{"compound": "SnGe2SiO8", "space_group": "Cmm2", "method": "DFT-PBE", "harmonic average of the effective mass of holes over crystal directions [m_e]": 1.430, "shear modulus (VRH average) [GPa]": 122.1, "Young's modulus (Voigt–Reuss–Hill average) [GPa]": 306.4}
{"compound": "lead tin titanium oxide (Pb2SnTiO6)", "space_group": "Fm-3m, No. 225", "method": "PBEsol+U", "remark": "doubtful", "harmonic average of the effective mass of holes over crystal directions [m_e]": 1.548}
{"compound": "Al4 S2 Se1 Te1", "system": "isolated sheet", "method": "LAK", "harmonic average of the effective mass of holes over crystal directions [m_e]": 0.254}
{"compound": "strontium lanthanum titanium oxide (SrLa2TiO6)", "space_group": "R32, No. 155", "method": "LAK", "harmonic average of the effective mass of holes over crystal directions [m_e]": 3.703}
{"compound": "BaPbTi2O6", "space_group": "Pmm2", "system": "+1.5% biaxial strain in the (001) plane", "method": "DFT-PBE", "harmonic average of the effective mass of holes over crystal directions [m_e]": 0.934}
{"compound": "MgGeN2 (magnesium germanium nitride)", "space_group": "P3m1, No. 156", "method": "WC", "remark": "doubtful: the gap is so narrow that the bands may be inverted", "harmonic average of the effective mass of holes over crystal directions [m_e]": 0.396}
{"compound": "La2Si2O7 (lanthanum disilicate)", "space_group": "P2_1/m, No. 11", "system": "+1.5% biaxial strain in (001), no Poisson relaxation", "method": "DFT-PBEsol", "harmonic average of the effective mass of holes over crystal directions [m_e]": 2.038, "strain energy [meV atom⁻¹]": 4.781, "avg. in-plane stress (+ = tension) [GPa]": 3.374}
{"compound": "scandium aluminum gallium nitride (Sc2AlGaN4)", "space_group": "Pmmm, No. 47", "method": "WC", "harmonic average of the effective mass of holes over crystal directions [m_e]": 0.290}
{"compound": "WMo3O12", "space_group": "Pm", "system": "+1.5% uniaxial strain along [100]", "method": "r2SCAN+SOC", "harmonic average of the effective mass of holes over crystal directions [m_e]": 1.795}
{"compound": "β-NaS", "space_group": "P63/mmc", "system": "+3% biaxial strain in the (11-20) plane", "method": "PBE+D3", "remark": "doubtful", "harmonic average of the effective mass of holes over crystal directions [m_e]": 0.925}
{"compound": "ordered W0.5Mo0.5S2", "space_group": "Pm, No. 6", "system": "+2.25% biaxial strain in (001), no Poisson relaxation", "method": "PBE+D3(BJ)", "harmonic average of the effective mass of holes over crystal directions [m_e]": 0.621, "strain energy [meV atom⁻¹]": 15.08, "avg. in-plane stress (+ = tension) [GPa]": 6.155}
{"compound": "Ge1 Hf1 N4 Sn2", "space_group": "Cm, No. 8", "system": "+2.25% [100] uniaxial strain", "method": "LAK", "harmonic average of the effective mass of holes over crystal directions [m_e]": 0.594}